DFT results

Br adsorbed on clean Nb(110), coverage 9.8 nm⁻², A = 0.92 nm² per surface cell by r2SCAN+rVV10 (remark: from a provisional projection) -> average Br–Nb ICOHP of added Br bonded to 3 Nb -2.16 eV, avg. Br-Nb bond order from ICOBI, added Br on 3 Nb 0.34
gas-phase proton-transfer reaction Ta(CH3O)3(OH)2 + H2O → Ta(CH3O)2(OH)3 + CH3OH by PBE0-D3(BJ)//ωB97X-D3(BJ) (remark: the same calculation in ωB97M-V missed its lab check on transition metals' reaction enthalpies) -> reaction enthalpy ΔH_r (298 K) 8.7 kJ/mol